Crystal; Symmetry; System; Functional; Remark; Result
Al3 Ga2 N5; Imm2; at 20 GPa; HSE06+BSE; -; refractive index n at 589 nm with electron-hole interaction 2.253
Pd1 S2 Ti1; P-6m2; -; HSE06 hybrid DFT; -; calculated band-gap energy 0.0 eV
In2ZrF6; P-3m1; -; rVV10; -; "C13 13.05 GPa; C33 29.62 GPa; C44 16.44 GPa; isotropic Poisson ratio (VRH) 0.325; polycrystalline longitudinal elastic wave velocity vl 2.667 km s⁻¹; vt (polycrystal) 1.358 km s⁻¹"
As2 Cu1 Ga3 Te2; P-4m2; +1% biaxial strain in the (110) plane, other dimensions held; HSE06 hybrid DFT; -; calculated Eg (direct) 0.817 eV
Ag3 Cu1; P63/mmc; -; r²SCAN+rVV10; -; DOS near EF (about ±0.2 eV) 0.291 states/eV per atom
Rb2 Sb1 Te4 Y1; P2/m; -; GW (G0W0 from r²SCAN); -; calculated band-gap energy 1.9 eV
Ag1 Al1 S4 Si1; I-4; -; N12; -; θD^el 301.8 K
ε-HfH2; I4/mmm; -; PET-OMAD-S (machine-learned potential); -; "C44 37.98 GPa; maximum zone-centre vibrational frequency of the computational cell 1359 cm-1; isotropic Poisson ratio (VRH) 0.407; polycrystalline longitudinal elastic wave velocity vl 4.077 km s⁻¹; vt (polycrystal) 1.616 km s⁻¹; θD^el 267.2 K"
As1 Cd2 Sb3 Sn2; C2; -1.5% uniaxial strain along [100]; HSE06 hybrid DFT; -; "strain energy per atom 1.009 meV per atom; uniaxial tensile stress (negative in compression) -0.834 GPa"
BaO4Br2; Ccce; -; rMGGAC; -; harmonic mean of the directional hole effective masses 2.069 m0
Ag2 Ga1 Sr1; R-3m; +0.8% uniaxial strain along [1-100]; DFT (PBEsol); -; "DOS near EF (about ±0.2 eV) 0.494 states/eV per atom; average electron speed at the Fermi level 6.817 10⁵ m/s; strain energy per atom 0.380 meV per atom; uniaxial tensile stress (negative in compression) 0.686 GPa"
PtAgCu2; P4mm; on the lattice of NiAgCu2; HSE06 hybrid DFT; -; "DOS near EF (about ±0.2 eV) 0.239 states/eV per atom; average electron speed at the Fermi level 11.22 10⁵ m/s"
La1 Si1 Zn1; I41md; -; DFT-LDA; -; volume per atom 21 Å3/atom
Al4 Cd1 P4 Se1; R3m; -; PET-OMAD-S (machine-learned potential); -; "lowest optical phonon frequency at Γ (imaginary shown as negative) 42.44 cm-1; κl,avg (300 K) 13.16 W/m·K; κ_lat ⊥ c at 300 K 17.48 W/m·K; phonon thermal conductivity along the c-axis at 300 K 4.529 W/m·K; mean κ_lat of the monoisotopic crystal at T = 300 K 13.31 W/m·K"
Ag1 La1 Si1; I41md; on the lattice of LaZnSi; MACE-MPA-0 (machine-learned potential); without LO-TO splitting; highest optical phonon frequency at Γ 319 cm-1
Al1 Ga2 P1 Sb2; Imm2; on the lattice of Ga2AlPAs2; DFT-LDA; -; calculated band-gap energy 0.3 eV
Ag1 In5; P4/mmm; -; PET-OMAD-S (machine-learned potential); without LO-TO splitting; highest optical phonon frequency at Γ 116 cm-1
H1 I1 O1 Sr1; P63mc; -2% biaxial strain in the (0001) plane; N12-SX; -; calculated band-gap energy 4.6 eV
N1 W2; P63/mmc; +0.8% biaxial strain in the (0001) plane; HSE06 hybrid DFT; -; "DOS near EF (about ±0.2 eV) 0.424 states/eV per atom; strain energy per atom 4.055 meV per atom; mean in-plane stress (negative in compression) 6.513 GPa"
ZrPt7; Fm-3m; -; HSE06 hybrid DFT; -; volume per atom 16 Å3/atom
Ag1 Ca1 In1 Y1; F-43m; -; r2SCAN meta-GGA; -; electronic mean free path at T = 300 K 5.299 nm
NbMoVCrC2; P4mm; -; DFT (PBEsol); -; volume per atom 11 Å3/atom
Co4 Si1; I4/m; -0.5% uniaxial strain along [001]; BEEF-vdW; -; net spin moment 1.0 μB/atom
Mn2BiS; R-3m; -; SevenNet-l3i5 (machine-learned potential); without LO-TO splitting; highest optical phonon frequency at Γ 346 cm-1